DFT results

Q: What does finite-field PBEsol give for those unreacted Si-H bonds that were held in place (3 per cell) around the step Si-H* + MoOCl4 → Si-MoOCl3* + HCl on Si(100)-(2×1), with one H on each dimer atom (1.2 nm² cell) (remark: not checked against measurements; the product may have lower forms; each bond is taken as a local mode)?
A: The summed IR stretch intensity (after the step, E ⊥ surface) is 6 km/mol.